Computed values

When the dissociation of adsorbed (CH3)3CNH2 into CH3C(CH2)(CH3)NH2* and H* on Ir(111) bearing 1.9 hexafluoroacetylacetonate per nm² (1.61 nm² cell, hfac: hexafluoroacetylacetonate) is calculated with rev-vdW-DF2 (remark: this method missed its lab check on clean surfaces' barriers; the clean surface's cell may differ in width), the ΔE_TS relative to the clean surface (gas-phase reference for both) is -0.41 eV.
When an O atom (bonded to 3 Ga; 3.42 Å from the defect) at an O vacancy (charge +2; the missing O was bonded to 1 In and 2 Ga; nearest metals Ga at 2.0 Å, In at 2.1 Å, In at 2.8 Å, Ga at 3.0 Å and Ga at 3.1 Å) in a-InGaZnO4 cooled at a rate of 270 × 10¹² K/s is calculated with r²SCAN (remark: not checked against measurements; a learned potential made the glass; without the cell's charged background, about 0.2 eV higher per unit of positive charge; with the core hole its sign may differ), the O 1s XPS binding energy shift (initial-state approximation) referenced to the mean of all O sites in the defect-free film is 0.95 eV and the initial-state contribution to the O 1s binding energy shift, referenced to the same atom with no defect present is 0.04 eV.
We ran HSE06 on r2SCAN geometries on a Ga atom (neighbours O at 1.80, 1.80 and 1.85 Å; nearest metal Ga at 3.18 Å; 1.88 Å from the defect) at an O vacancy with one H 3.7 Å away (charge 0; as H on metal; the missing O was bonded to 3 Ga; the metals nearest to the vacant site are Ga at 1.8 Å, Ga at 1.9 Å, In at 2.7 Å, Ga at 2.9 Å and Ga at 3.8 Å) in amorphous In-Ga oxide (In:Ga = 1:2) (remark: a learned potential made the glass; this form is never the stable one in HSE06) and found that its s-projected atomic spin population (PAW sphere) is 0.014 electrons, its p-orbital spin population in the atom's PAW sphere is 0.022 electrons and its d spin density integrated over the atom's PAW sphere is 0.009 electrons.
We ran r2SCAN-D4//rev-vdW-DF2 on solid Zr(C16H25NSi)(NMe2)2 (C16H25NSi has SMILES CC(C)(C)[N-][Si](C)(C)[c-]1cc2c(c1)C1CCC2C1) (molecular crystal, space group Pbca, 8 formula units per primitive cell, an ordered model of a disordered crystal) (remark: the same calculation in rev-vdW-DF2 missed its lab check on differences between like compounds) and found that its static sublimation energy without vibrational contributions is 110.7 kJ/mol, its heat of sublimation at 298 K (approximated as static energy − 2RT) is 105.7 kJ/mol and its D4 dispersion correction to the static sublimation energy is 79.9 kJ/mol.
When the gas-phase protolysis NbCp(CO)4 + HI → NbI(CO)4 + CpH is calculated with transition-state theory with Eckart tunneling on r2SCAN-D4//ωB97X-D3(BJ) (remark: the same calculation in ωB97M-V missed its lab check on rates), the log₁₀ of the rate coefficient in cm³ molecule⁻¹ s⁻¹ at 100 °C in the high-pressure limit is -29.7, the log₁₀ of the rate coefficient in cm³ molecule⁻¹ s⁻¹ at 200 °C in the high-pressure limit is -26.4, the log₁₀ of the rate coefficient in cm³ molecule⁻¹ s⁻¹ at 300 °C in the high-pressure limit is -24.2 and the log₁₀ of the rate coefficient in cm³ molecule⁻¹ s⁻¹ at 400 °C in the high-pressure limit is -22.7.
When the band of the antisymmetric Mo-F stretch of F bonded to Mo and Ru (the higher in wavenumber of 2 such; one mode per cell) at the reacting site after the step MoF6 → MoF5* + F* on bare Ru(0001) (1.0 nm² cell) is calculated with r2SCAN+rVV10 (remark: the product may have lower forms), the average interatomic distance in the bonds that stretch is 2.002 angstrom and the Cartesian IFC between the bonded atoms in the bond direction is 9.8 eV/Å².
When a Si dangling bond (backed by three O) near the interface of SiO2 on Si(110) (4.3 Å into the amorphous SiO2 from interface 2, total charge 0, reaction: Si• + HCl → Si-Cl + H) is calculated with HISS (remark: one path at one site in one model; the path dips below its end; not checked against measurements), the energy of the final state with respect to the neutral dangling bond plus free HCl is -0.14 eV.
When a Sr atom occupying a Ga lattice site in β-gallium oxide (charge 0, spin 1/2, on the Ga site with 6 O at a mean 2.00 Å, about C1 symmetry, nucleus: Ga with 4 O at 1.82 to 1.86 Å, 2.92 Å from the atom with the most spin) is calculated with HSE (remark: a lower, rearranged state exists; the isotropic part lacks core polarization), the smallest-magnitude principal value of the ⁶⁹Ga hyperfine tensor is -32.0 MHz, the ⁶⁹Ga principal hyperfine coupling constant (second largest in magnitude) is -32.9 MHz and the ⁶⁹Ga principal hyperfine coupling constant (largest in magnitude) is -34.4 MHz.
When gaseous FeCpEt(CO)2 (name: dicarbonyl(cyclopentadienyl)(ethyl)iron) is calculated with ωB97X-D3(BJ), the ZPE is 4.631 eV.
When Al(N(CH3)2)I2 on Al-terminated D0_23 ZrAl3(110) is calculated with RPBE//rev-vdW-DF2 (remark: the same calculation in rev-vdW-DF2 missed its lab check; some starts fell apart, so it may be short-lived), the adsorption energy (negative values indicate binding) is -1.51 eV and the E_f [Al(s)/CH4(g)/NH3(g)/HI(g)/H2(g) references] is -1.31 eV.
When the 10 non-hydroxyl O atoms (those within 4 Å of the defect) at interstitial H (charge -1; as a hydroxyl; nearest metals Zn at 2.5 Å, In at 2.6 Å, In at 2.8 Å, In at 2.9 Å and In at 3.3 Å) in amorphous indium gallium zinc oxide with an atomic ratio of In:Ga:Zn = 10:1:1 is calculated with r²SCAN (remark: not checked against measurements; a learned potential made the glass; it may ionize in a larger cell; metals trap two of the electrons, and in HSE06 such forms are almost never as stable as charge +1; without the cell's charged background, about 0.2 eV higher per unit of positive charge), the initial-state contribution to the mean oxygen 1s binding-energy shift from the same atoms in the absence of the defect is 0.02 eV.
When an Y atom occupying a Si lattice site in β-silicon carbide (net charge: +1, number of unpaired electrons: 2) is calculated with HSE (remark: from a small supercell, whose images affect the defect strongly), the Y–C distance to the 3 nearest C neighbors is 2.21 angstrom, the Y–C bond-stretching stiffness for each of the 3 C atoms closest to Y is 8.7 eV/Å², the Y–C distance (4th nearest C atom) is 2.22 angstrom and the k_stretch(Y–C) for the 4th nearest C is 10.5 eV/Å².
We ran HSE on N on O's site next to N on O's site in ZrSiO4 [I41/amd] (charge +1, spin 1/2, about C1 symmetry, nucleus: Zr with 7 O at 2.10 to 2.29 Å and 1 N at 2.43 Å, 3.3 Å from the atom with the most spin) (remark: a lower, rearranged state exists; the isotropic part is numerically unsure by about 3 MHz; the isotropic part lacks core polarization) and found that its ⁹¹Zr isotropic hyperfine coupling constant is -28.6 MHz.
When an O atom (bonded to 3 Ga at 1.83 to 1.96 Å) in amorphous Ga-Zn-O with Ga:Zn = 2:1 (defect-free, melt-quenched sample 7) is calculated with r²SCAN (remark: such values missed their lab check; a learned potential made the glass), the ¹⁷O quadrupolar coupling constant C_Q is 3.95 MHz and the quadrupolar asymmetry parameter η_Q is 0.21.
When the second intermediate species formed when an aqueous HF2⁻ ion breaks the silicon–oxygen bond of the SiO2 model compound SiF3-OSiH3 (2 further explicit waters, etchant at 1 mol/L, associative path; at this point: adduct) is calculated with ωB97M-V/SMD//B3LYP-D4, the WBI of the Si–O bond to the leaving group is 0.56, the central Si atomic charge (IAO) is 1.98 e and the IAO charge on the leaving O is -1.05 e.
When a Ta atom occupying a Zr lattice site complexed with a Sc atom occupying a Zr lattice site in monoclinic zirconia [P21/c] (ground-state structure at each charge state q) is calculated with HSEsol (remark: its two charges lie on unlike sites or axes; not checked against measurements), the charge-state transition level (-1/0) referenced to the VBM is 4.86 eV, the pressure coefficient of ε(0/-1) − E_V is 23 meV/GPa and the shift per unit pressure of the (0/-1) trap depth measured from the conduction band edge, E_C − E_T is -16 meV/GPa.
We ran r²SCAN on an interface-adjacent H interstitial in the Al2O3/Al0.25Ga0.75N(0001) heterostructure (4.8 Å into amorphous Al2O3 from interface 1, Ga face (0001) of Al0.25Ga0.75N against Al2O3, bonded to 1 O at charge +1 and to 1 Al at charge -1) (remark: one site in one model; one charge is only metastable; the H stays a proton, with its electrons on the stack's own atoms; the same calculation in HSE06 missed its lab check) and found that its thermodynamic charge-state transition energy (+1/0) from the valence band top of Al0.25Ga0.75N is 4.03 eV.
When the 7-cation-layer free-standing (0001) slab of hexagonal wurtzite GaN (P63mc) (2 × 2, OH⁻ and H⁺ adsorbed on the positive and negative faces respectively, 3 of each per cell, 1 Y for Ga per 35 Å² cell in the middle layers) is calculated with LDA on r2SCAN+rVV10 geometries (remark: not checked against measurements; sensitive to the arrangement of H; its sign can depend on which middle layer the dopants took), the dopant-induced shift in the vacuum-level step ΔE_vac (P+ surface minus P− surface) is -0.08 eV.
When an Ag atom occupying a B lattice site in zirconium diboride (ZrB2) [P6/mmm] (chemical-potential range limited by precipitation of the pure elements or by vacancies forming spontaneously, without other compounds as competing phases) is calculated with PBEsol on r2SCAN geometries (remark: not checked against measurements; may not be converged with the cell's size), the dissolution energy of Ag from bulk Ag (Zr-rich) is 3.83 eV and the dissolution energy of Ag from bulk Ag (B-rich) is 5.46 eV.
We ran HSE06 on r2SCAN geometries on an O atom (bonded to 3 In and 1 Zn at 2.03 to 2.30 Å) in amorphous indium gallium zinc oxide with an atomic ratio of In:Ga:Zn = 3:1:1 (defect-free, melt-quenched sample 7) (remark: such values missed their lab check; a learned potential made the glass) and found that its ¹⁷O quadrupolar coupling constant C_Q is 3.54 MHz.
We ran PBEsol on HSE06 geometries on Mg on Ti's site next to interstitial H in anatase TiO2 [I41/amd] (charge 0, spin 1/2, about Cs symmetry, nucleus: Mg with 6 O at 2.04 to 2.18 Å, part of the defect, 2.18 Å from the atom with the most spin) (remark: this charge is never the stable one) and found that its magnesium-25 quadrupole coupling constant eQV_zz/h is 3.68 MHz and its Voronoi atomic spin population ρ is -0.001 electrons.
When a supported Bi_6 cluster on bare TiC(100) (lowest-lying isomer found, unreacted with the support) is calculated with GGA-PBEsol (remark: the same calculation in r2SCAN+rVV10 missed its lab check; a larger cell may hold a lower, longer shape), the E_b/n relative to isolated adatoms (positive = attractive) is 0.53 eV, the energy cost of splitting off one atom as an isolated adatom is 0.43 eV, the average binding energy per atom of the supported cluster, free-atom reference (positive = bound) is 3.19 eV, the energy required to break up into separate 4- and 2-atom clusters on the surface is -0.11 eV and the energy required to break up into separate 3- and 3-atom clusters on the surface is 0.09 eV.
We ran r2SCAN+rVV10 on one Cs atom on free-standing monolayer GaSe with one Se vacancy in the upper face (where it lands from below) and found that its Bader charge of Cs is 0.89 e, its Hirshfeld spin moment of Cs is 0.00 Bohr magnetons, its total magnetic moment is 1 Bohr magnetons and its d_min(Cs–Se) is 3.54 angstrom.
When a Si atom (in H3NSi3; bonded to H and N, and to 3 Pt of the surface; one of 3 alike) of reacted trisilylamine (split into H3NSi3 (on Pt) and 6 × H (on Pt)) on bare Pt(111) surface (areal coverage of 0.94 per square nanometer) is calculated with RPBE ΔSCF on r2SCAN+rVV10 geometries (remark: its lab check passed, but had no case like this; other products may be lower), the Si 2p3/2 binding energy (referenced to the Fermi level, calibrated to one measured line) is 100.16 eV.
When a shorted FeCAP made of (001)-oriented Pca21 HfO2 and Re(0001) electrodes (film thickness: 8 cation planes, electrodes: hcp Re strained to the film, interfaces: abrupt, single domain, P reference: cubic fluorite) is calculated with LDA on r2SCAN+rVV10 geometries (remark: not checked against measurements; the electrode is strained by up to 5.3%), the through-thickness electric field in the film (positive along P, negative against it) is 7.0 MV/cm.
We ran r²SCAN on Co substituting for Al at the coincidence interface of RuAl(110) with Si-terminated 3C-SiC(111) (1 solute per 1.64 nm², 13:20 surface unit cell match, twist angle 16.1°, SiC strain 0.8% and -1.3%) (remark: not checked against measurements; an idealized interface, with no sites tried inside the SiC) and found that its fracture-surface segregation energy of a substitutional solute relative to bulk RuAl, solute on the RuAl side (negative if bound) is -0.02 eV.
When the initial complex formed between W(OH)Cl4 and H2O in the gas phase before protolytic cleavage to W(OH)2Cl3 and HCl (spin doublet) is calculated with ωB97X-D3(BJ), the d(H–Cl) for the bond formed by the reaction is 2.62 angstrom and the Mayer bond order (MBO) of the H–Cl bond created during the reaction is 0.00.
We ran DD-PBE0 on HSE06 geometries on a Mg atom occupying an Al lattice site complexed with a Mg atom occupying an Al lattice site in alpha-alumina (charge 0, spin 1, about Ci symmetry, nucleus: Al with 6 O at 1.83 to 1.98 Å, 1.96 Å from the atom with the most spin, mean of 2 alike) and found that its ²⁷Al nuclear quadrupole coupling constant (NQCC) is 3.02 MHz and its Voronoi atomic spin population ρ is -0.006 electrons.
When a Ga atom (bonded to 1 O at 1.79 Å and 3 N at 1.92 to 1.95 Å; 1.9 Å from the defect's centre; 0.8 Å into the GaN from the interface) at an N dangling bond (backed by three Ga) (charge 0; spin moment 1 μB; 1.0 Å into the GaN from the interface) in a stack of SiO2 on (1-100)-oriented GaN is calculated with HSE (remark: one small model of the interface), the IAO atomic charge of gallium in the electronic ground state is 0.97 e.
We ran HSE on a S substitutional complexed with a Pt substitutional in silicon (Si) (charge +1, spin 1/2, about C1 symmetry, nucleus: Si with 3 Si at 2.34 to 2.37 Å and 1 Pt at 2.35 Å, 2.35 Å from the atom with the most spin) (remark: rough, as it's sensitive to the k-mesh; the isotropic part lacks core polarization) and found that its eigenvalue of A(²⁹Si) closest to zero is -93.8 MHz, its middle principal silicon-29 HFC value by magnitude is -95.4 MHz and its largest-magnitude principal component of A(²⁹Si) is -161 MHz.
When O interstitial in amorphous In-Ga-Zn-O (In:Ga:Zn = 4:1:1) (at a site where it rests at charge 0 as a peroxide ion, with O bonded to In at 2.32 Å, In at 2.35 Å, Zn at 2.49 Å, and O bonded to In at 2.24 Å, In at 2.27 Å, In at 2.62 Å) is calculated with r²SCAN (remark: a learned potential made the glass; not checked against measurements, and a related check on crystals missed; a single hole may be bound too weakly; one site in one model; includes a lasting rearrangement of the glass), the defect correlation energy U_eff is -0.55 eV.
When the etch step (*N)SiF3 + HF(g) + HF(g) → *NH + HF(g) + SiF4(g) (HF breaking the last Si-N back bond, with a second HF as the proton's relay; once the site has reacted with 2 HF; the site also has a dative bond to *NH2) on amorphous Si3N4 functionalized with NH2 (4.3/nm²) and NH (4.3/nm²) (reacting Si initially bonded to three F (1.61, 1.61, 1.63 Å) and two N (1.73, 2.15 Å), breaking the 1.73 Å bond, cell area 1.16 nm²) is calculated with r2SCAN+rVV10 (remark: one patch of a glass that a learned potential made; one site of one small amorphous model; the surface is metastable, as it has a lower form), the change in zero-point energy on co-adsorption of the two molecules before they react is 0.14 eV.